{"formula": "CoNi3Si8", "sg": "P4/mmm", "xc": "r2SCAN meta-GGA", "shear modulus G [GPa]": 86, "elastic modulus [GPa]": 222}
{"formula": "amorphous SiO2/HfO2 with an oxide layer of 50% Al and 50% B", "xc": "r2SCAN meta-GGA", "remark": "a learned potential made the glass", "Vt shift [V]": 0.003, "thickness increment Δt [angstrom]": 2.06, "energy per cation relative to the crystalline oxide [eV]": 0.246}